surface-hydroxylated m-HfO<sub>2</sub>(001) (7.6 OH_br/nm²), surface Hf atom (bonded to 6 O, and to F of the adsorbate; 1.0 Å below the adsorbate-free surface's top heavy atom; Hf-O 2.06 to 2.27 Å, Hf-adsorbate F 1.99 Å; one of 2 alike) beside reacted NF3 (split into NO (with O from the slab, on O) and 3 × F (on Hf)), areal coverage of 0.95 per square nanometer | HSE06 ΔSCF on r²SCAN+rVV10 geometries (remark: its lab check passed, but had no case like this; other products may be lower; less sure for a transition metal in a compound) | E<sub>B</sub>(Hf 4f7/2) − E<sub>B</sub>(substrate Hf 4f7/2): 0.52 eV